Calculated properties

| compound | space group | theory | linear dichroism of the O K edge [Mb] | depth of the O K edge's first peak under the conduction band by the Bethe-Salpeter equation [eV] |
|---|---|---|---|---|
| (HF)2(CO2) | Cm | BSE on r²SCAN | 9.455 | 6.3 |
| monoclinic MgCl2·2H2O | C2/m | BSE on r²SCAN | 9.27 | 2.6 |